Simulation summary

Q: What does r2SCAN give for C atom occupying an interstitial site at the asymmetric Σ23 (5 -14 3)/(-5 -13 6) interface between bcc Mo grains misoriented by 40.5° (site ranked 69 of 82 by stability with a machine-learned interatomic potential (1 = most stable), 0.66 solute atoms/nm²) (remark: not checked against measurements)?
A: The segregation energy relative to the most stable bulk Mo site (negative = bound) is -0.17 eV.